Calculated properties

scalar-relativistic PBE0 gives a neutral Hf atom interacting with a neutral W atom in vacuum (zero of energy at infinitely separated atoms, lowest electronic state obtained) (remark: not checked against measurements) an interaction energy at a separation of 0.9 Å of 434.9 eV and an interaction energy at a separation of 1 Å of 255.7 eV.
DD-RSH-CAM predicts that substitutional Cl on the P site in ordered InAs0.25P0.75 (No. 215) (ordered alloy) has a shortest Cl–In bond length, q = 0 of 2.56 Å and a Cl displacement from the ideal lattice site, charge state 0 of 1.07 Å.